r²SCAN+SOC predicts that Ti2TaSn (space group P42/mmc) (-1% biaxial strain in the (001) plane) has a mean density of states in a window of roughly ±0.2 eV centred on E_F of 1.489 states/eV per atom, a strain energy of 3.156 meV atom⁻¹ and an average in-plane normal stress (+ tensile, − compressive) of -2.905 GPa.

PBEsol predicts that Sc6MgZnO2 (space group Fm-3m) (+1.6% biaxial strain in the (110) plane, other dimensions held) has a mean density of states in a window of roughly ±0.2 eV centred on E_F of 0.494 states/eV per atom, a strain energy of 6.437 meV atom⁻¹ and an average in-plane normal stress (+ tensile, − compressive) of 3.686 GPa.

r2SCAN gives Ru2Ga2Ge (space group P-3m1) a mean density of states in a window of roughly ±0.2 eV centred on E_F of 0.477 states/eV per atom.

r2SCAN gives LiNiO2 (space group I41/amd) a mean density of states in a window of roughly ±0.2 eV centred on E_F of 0.264 states/eV per atom.

TPSS predicts that V2MoSi2 (space group P4/mbm) has a mean density of states in a window of roughly ±0.2 eV centred on E_F of 0.827 states/eV per atom.

PBEsol predicts that CaCoAs2 (space group P4/nmm) (at 6 GPa) has a mean density of states in a window of roughly ±0.2 eV centred on E_F of 0.707 states/eV per atom.

PBEsol gives Ba2ZnAsBi (space group Cmc21) a mean density of states in a window of roughly ±0.2 eV centred on E_F of 0.282 states/eV per atom.

LDA predicts that SnCdTeSe (space group P4/mmm) (at 2 GPa) has a mean density of states in a window of roughly ±0.2 eV centred on E_F of 0.179 states/eV per atom and a mean Fermi velocity ⟨v_F⟩ of 7.755 10⁵ m/s.

r2SCAN predicts that TiMoAs2 (space group Pmc21) (+2% uniaxial strain along [001], other dimensions held) has a mean density of states in a window of roughly ±0.2 eV centred on E_F of 0.430 states/eV per atom, a strain energy of 4.245 meV atom⁻¹ and a uniaxial normal stress (compression negative) of 4.230 GPa.

MS-PBEl gives Cu7Cd (space group Fm-3m) (-0.75% uniaxial strain along [001]) a mean density of states in a window of roughly ±0.2 eV centred on E_F of 0.312 states/eV per atom.

PBEsol gives TiPtSi2 (space group Pmmm) a mean density of states in a window of roughly ±0.2 eV centred on E_F of 0.544 states/eV per atom and a mean Fermi velocity ⟨v_F⟩ of 4.472 10⁵ m/s.

MN15-L predicts that Mg2TaO3 (space group P-3m1) has a mean density of states in a window of roughly ±0.2 eV centred on E_F of 0.142 states/eV per atom.

r2SCAN gives Ni5In3 (space group Cmmm) (-0.8% biaxial strain in the (010) plane) a mean density of states in a window of roughly ±0.2 eV centred on E_F of 0.567 states/eV per atom, a strain energy of 1.115 meV atom⁻¹ and an average in-plane normal stress (+ tensile, − compressive) of -1.633 GPa.

r2SCAN predicts that Hf2MoGe2 (space group P4/mbm) has a mean density of states in a window of roughly ±0.2 eV centred on E_F of 0.269 states/eV per atom.

PBEsol gives ZrPt3Ge2Si2 (space group Pm) (on the lattice of ZrNi3Ge2Si2) a mean density of states in a window of roughly ±0.2 eV centred on E_F of 0.372 states/eV per atom.

HSEsol predicts that Ca2PtCuAl4 (space group Amm2) (on the lattice of Ba2PtCuAl4) has a mean density of states in a window of roughly ±0.2 eV centred on E_F of 0.405 states/eV per atom.